Simulation summary

* a-HfO2 slab with 6.7 surface OH per nm², reaction O-H* + PH3 → O-PH2* + H2, 1.19 nm² cell, gas at 10 Pa: transition-state theory on optB88-vdW//r²SCAN+rVV10 (remark: r2SCAN+rVV10 missed its lab check on sticking probabilities; a lower path may exist; one patch of a glass that a learned potential made; with estimated vibrations) Arrhenius parameter Ea for the rate constant from the adsorbed state at 250 °C 2.40 eV, log10 of the forward rate constant from the adsorbed state (s⁻¹) at 250 °C -11.6, log10 of the rate constant of the reverse reaction in s⁻¹ at 250 °C -4.8, decadic logarithm of the reaction probability per incident molecule at 250 °C -21.8
* α-aluminium oxide, vacancy on Al's site, charge -3: DFT (PBEsol) (remark: a lower structure may have been missed; this charge state may not be the stable one) vacancy–O distance (3 nearest O atoms) 2.01 Å, distance from the vacancy to the 4th to 6th nearest O atoms 2.12 Å